Calculated properties

transition-state theory on RPBE//r2SCAN+rVV10 run on bare germanium (001) wafer surface, 2×1 reconstructed, reaction SiH3CH3(g) → SiH2CH3* + H* (dissociative adsorption; SiH2CH3 goes to the Sn atom and H to the Ge atom) at neighbouring atoms of two dimers in one row (bare Ge and bare Sn), slab model with a 2.56 nm² lateral cell (remark: r2SCAN+rVV10 missed its lab check on barriers) finished: log10 of the rate of crossing the barrier in s⁻¹ (from the gas at 1 Torr, per free site, 300 °C) = -6.2, log10 of the rate of crossing the barrier in s⁻¹ (from the gas at 1 Torr, per free site, 400 °C) = -4.9, log10 of the rate of crossing the barrier in s⁻¹ (from the gas at 1 Torr, per free site, 500 °C) = -4.0
r2SCAN-D4//ωB97X-D3(BJ) run on electron-attachment-induced cleavage of vapor-phase AlH₂(NH₃) into neutral AlH(NH₃) and the atomic hydrogen anion (remark: not checked against measurements) finished: thermochemical threshold energy at 0 K = 2.06 eV
r2SCAN-D4//ωB97X-D3(BJ) run on the gas-phase ion-pair formation e⁻ + Ti(OH) → Ti⁺ + OH⁻ + e⁻ (remark: not checked against measurements; a ground state's spin is unsure) finished: thermochemical threshold energy at 0 K = 9.64 eV
PBE0-D3(BJ)//ωB97X-D3(BJ) run on gas-phase dissociative ionization e⁻ + MoOCl(OEt) → MoOCl⁺ + OEt + 2 e⁻ (remark: not checked against measurements; a structure keeps a stray imaginary mode) finished: thermochemical threshold energy at 0 K = 12.29 eV
optB88-vdW//r2SCAN+rVV10 run on amorphous Si₃N₄ film surface with NH₂ and NH site densities of 4.3 and 4.3 nm⁻², respectively, reaction [C2H2N3]* + Mo(CO)6 → [C2H2N3]Mo(CO)5* + CO at a full inhibitor layer of 1,2,4-triazole (bound by triazole + NH2* → C2H2N3* + NH3; 3.4 per nm²), 1.16 nm² of surface per supercell (remark: not checked against measurements; its edge-sharing tetrahedra may be unusually reactive; one patch of a glass that a learned potential made; the slab has a lower form) finished: transition-state energy (relative to the separated reactants) = 0.47 eV, activation barrier (from the adsorbed state) = 1.27 eV, reaction energy (from the separated reactants to the adsorbed products) = -0.23 eV, reaction energy (from the separated reactants to the separated products) = 0.00 eV
r2SCAN ΔSCF on r2SCAN+rVV10 geometries run on uncovered (0001) face of cobalt, C atom (bonded to H and 2 C; one of 3 alike) of intact adsorbed benzene, θ = 1.19 nm⁻² (remark: not checked against measurements) finished: core-level C 1s binding-energy shift (relative to C bonded to H and 2 C in gaseous C6H6, after adding the adsorbate-free surface's work function) = -0.65 eV, initial-state part of the C 1s shift (relative to C bonded to H and 2 C in gaseous C6H6, after adding the adsorbate-free surface's work function) = 2.38 eV, final-state (screening) part of the C 1s shift (relative to C bonded to H and 2 C in gaseous C6H6, after adding the adsorbate-free surface's work function) = -3.03 eV
transition-state theory with Eckart tunneling on PBE0-D3(BJ)//ωB97X-D3(BJ) run on gas-phase abstraction Pt(CH3)3Cp + H → Pt(CH2)(CH3)2Cp + H2 (remark: not checked against measurements) finished: log10 of the rate constant in cm³ molecule⁻¹ s⁻¹ (100 °C, high-pressure limit) = -13.4, log10 of the rate constant in cm³ molecule⁻¹ s⁻¹ (200 °C, high-pressure limit) = -13.0, log10 of the rate constant in cm³ molecule⁻¹ s⁻¹ (300 °C, high-pressure limit) = -12.7, log10 of the rate constant in cm³ molecule⁻¹ s⁻¹ (400 °C, high-pressure limit) = -12.4
r2SCAN-D4/SMD//B3LYP-D4 with no outer waters run on aqueous equilibrium [Cu(HO2)2(H2O)3] + HO2⁻ ⇌ [Cu(HO2)3(H2O)]⁻ + 2 H2O, ligand, in any protonation state: peroxide (remark: the same calculation in ωB97M-V/SMD missed its lab check; the method's mean absolute error on like measurements is 8.8 log units) finished: log10 of the binding constant at 25 °C = 11.2